Computed values

When (La, P):HfO$_{2}$, antipolar orthorhombic Pbca, La/(all cations) = 9.38%, P/(all cations) = 9.38% (unstressed, disorder represented by a single Hf$_{26}$La$_{3}$P$_{3}$O$_{64}$ quasirandom cell) is calculated with r2SCAN+rVV10, the effective coordination number of lanthanum is 6.5, the mean bond length around La is 2.383 Å, the effective coordination number of hafnium is 6.4, the mean bond length around Hf is 2.122 Å, the effective coordination number of phosphorus is 4.4 and the mean bond length around P is 1.627 Å.
When perovskite SrZrO$_{3}$ with 1 La and 1 Li both substituting for Sr per 8 formula units (cell relaxed to zero stress, most favorable configuration found, in space group Pm) is calculated with r2SCAN+rVV10 (remark: not checked against measurements), the La effective coordination number is 7.3, the Δr$_{max}$(La) from the ideal site is 0.28 Å, the mean bond distance around Li is 2.152 Å, the smallest nearest-neighbor distance around Li is 2.084 Å, the Li effective coordination number is 3.7 and the Δr$_{max}$(Li) from the ideal site is 0.83 Å.